With r2SCAN meta-GGA, we obtain for La2NiZrS5 [Cmc2_1] a shear modulus of 42.2 GPa, a Young's modulus of 109 GPa, a Poisson ratio of 0.29, a density of 5.21 g/cm³, a hydrostatic bulk modulus of 86.3 GPa and a universal anisotropy index of 0.35.
With r²SCAN shifted to the HSE06 gap, we obtain for BaSrMg2F8 [I-4] a refractive index at 589 nm (across c) of 1.43 and a refractive index at 589 nm (along c) of 1.44.